DFT results

TlAlW2O8 [P-3m1] by LDA (remark: doubtful: it includes the strain energy of another functional's geometry) => formation energy -2.4 eV per atom
Ge2Ga2S5 [P-3m1] by TM (remark: doubtful: it includes the strain energy of another functional's geometry) => formation energy -0.5 eV per atom
ordered Zn0.4Cd0.2Hg0.4Se0.4Te0.6 [P1], 59% unlike-species pairs, P1 ordering by vdW-DF3-opt1 (remark: doubtful: it includes the strain energy of another functional's geometry) => formation energy -0.3 eV per atom
Li3ClI2 [Imm2] by HSE => formation energy -1.6 eV per atom
Ni7Sn3 [C2/m] by r²SCAN => formation energy -0.1 eV per atom
Cu3Al [P6_3/mmc] by LDA (remark: doubtful: it includes the strain energy of another functional's geometry) => formation energy -0.2 eV per atom; vs lab value: Cu3Al (phase not stated): formation enthalpy = -16.8 kcal/mol, or -0.182 eV/atom (298 K)
SrRh4P3 [P4/mmm] by HSE (remark: doubtful: it includes the strain energy of another functional's geometry) => formation energy -1.1 eV per atom
CdSnBi2 [P4/mmm] by LDA (remark: doubtful: it includes the strain energy of another functional's geometry) => formation energy 0.1 eV per atom
Ag12CuIn3 [P4/mmm] by SOGGA => formation energy 0.0 eV per atom
RbScTe2 [P6_3/mmc] by SevenNet-0 (machine-learned potential) => formation energy -1.3 eV per atom
AlNi7 [P2/m] by BEEF-vdW => formation energy -0.2 eV per atom
Cd2InVAs4 [I-4] by GGA-PBEsol => formation energy 0.0 eV per atom
Au2SnSb [P-6m2] by vdW-DF2 => formation energy 0.0 eV per atom
ordered Ga0.6Al0.4P0.6As0.4 [R3m] by r²SCAN => formation energy -0.6 eV per atom
Mg2Hf2Nb [I4/mmm] by r²SCAN => formation energy 0.1 eV per atom
Ca2LiIn3Al4 [P-4m2] by MACE-MPA-0 (machine-learned potential) => formation energy -0.2 eV per atom
BaAl2PbO6 [R-3] by HSE => formation energy -2.4 eV per atom
FeSi2 [Fm-3m] by LDA => formation energy -0.4 eV per atom; vs lab value: FeSi2 (Cmce): formation enthalpy = -18.6 kcal/mol (298 K)
Sc7Ni2Te2 [Imm2] by SevenNet-l3i5 (machine-learned potential) => formation energy -0.7 eV per atom
YCu2BiO2Se2 [Cmm2], Cmm2-ordered by r²SCAN => formation energy -1.5 eV per atom
RbTlRuF6 [F-43m] by r²SCAN => formation energy -2.3 eV per atom
Au8In2Sb [C2/m] by SevenNet-0 (machine-learned potential) => formation energy -0.1 eV per atom
Lu2ScInN [P4/mmm] by HSE (remark: doubtful: it includes the strain energy of another functional's geometry) => formation energy -1.1 eV per atom
Al7N3As3Sb [Imm2] by LDA (remark: doubtful: it includes the strain energy of another functional's geometry) => formation energy -0.7 eV per atom